First-principles data

Calculations on monoclinic Cr₂MnSe₄ (space group #12) with r²SCAN yield a mean Bader basin volume V_Bader of Mn of 12.1 Å^3, a mean Bader basin volume V_Bader of Cr of 10.7 Å^3 and a mean Bader basin volume V_Bader of Se of 27.5 Å^3.
With r²SCAN, we obtain for ScCoNiP2 (space group I-4m2) a mean Bader basin volume V_Bader of Sc of 10.4 Å^3, a mean Bader basin volume V_Bader of Co of 11.1 Å^3, a mean Bader basin volume V_Bader of Ni of 11.1 Å^3 and a mean Bader basin volume V_Bader of P of 15.7 Å^3.
Calculations on monoclinic In₂Ag₃Hf₂ (space group #12) with r²SCAN yield a mean Bader basin volume V_Bader of Hf of 18.8 Å^3, a mean Bader basin volume V_Bader of Ag of 19.2 Å^3 and a mean Bader basin volume V_Bader of In of 21.5 Å^3.
With r2SCAN+U, we obtain for monoclinic MnAcTeO₆ (space group #9) a mean Bader basin volume V_Bader of Mn of 8.0 Å^3, a mean Bader basin volume V_Bader of Ac of 22.7 Å^3, a mean Bader basin volume V_Bader of Te of 8.5 Å^3 and a mean Bader basin volume V_Bader of O of 14.8 Å^3.
Calculations on rhombohedral CaSc₃B₄O₁₂ (space group #155) with r²SCAN yield a mean Bader basin volume V_Bader of Ca of 12.6 Å^3, a mean Bader basin volume V_Bader of Sc of 8.4 Å^3, a mean Bader basin volume V_Bader of B of 1.5 Å^3 and a mean Bader basin volume V_Bader of O of 14.7 Å^3.
Calculations on hexagonal InPtY (space group #189) with r²SCAN yield a mean Bader basin volume V_Bader of Y of 15.3 Å^3, a mean Bader basin volume V_Bader of Pt of 28.1 Å^3 and a mean Bader basin volume V_Bader of In of 21.6 Å^3.
Calculations on hexagonal SnRhSc (space group #189) with r²SCAN yield a mean Bader basin volume V_Bader of Sc of 11.1 Å^3, a mean Bader basin volume V_Bader of Rh of 22.8 Å^3 and a mean Bader basin volume V_Bader of Sn of 22.0 Å^3.
With r²SCAN, we obtain for alpha-Co₂Si a mean Bader basin volume V_Bader of Co of 10.6 Å^3 and a mean Bader basin volume V_Bader of Si of 10.1 Å^3.
With r²SCAN, we obtain for trigonal Hf₂InBa₃O₉ (space group #164) a mean Bader basin volume V_Bader of Ba of 22.6 Å^3, a mean Bader basin volume V_Bader of In of 11.0 Å^3, a mean Bader basin volume V_Bader of Hf of 9.7 Å^3 and a mean Bader basin volume V_Bader of O of 13.8 Å^3.
With r²SCAN, we obtain for orthorhombic CoCr₂B₂ (space group #65) a mean Bader basin volume V_Bader of Cr of 8.9 Å^3, a mean Bader basin volume V_Bader of Co of 12.0 Å^3 and a mean Bader basin volume V_Bader of B of 7.7 Å^3.
Calculations on Ru4Rh3Pt2 (space group C2/m) with r²SCAN yield a mean Bader basin volume V_Bader of Ru of 13.3 Å^3, a mean Bader basin volume V_Bader of Rh of 13.7 Å^3 and a mean Bader basin volume V_Bader of Pt of 15.7 Å^3.
Calculations on orthorhombic Zr₁₃Sc₃ (space group #38) with r²SCAN yield a mean Bader basin volume V_Bader of Sc of 14.3 Å^3 and a mean Bader basin volume V_Bader of Zr of 25.7 Å^3.